Computed values

* AlLi2NbO5 (P4/nmm): r2SCAN+D4 magnetic moment 0.0 μB/atom
* Cl2H5NV (Cmcm): r2SCAN+rVV10 magnetic moment 0.0 μB/atom